Task: estimate the DFT-LDA result for Ti3TaAl2N2 (P3m1).
Answer: density of states within about 0.2 eV of the Fermi level 0.444 states/eV per atom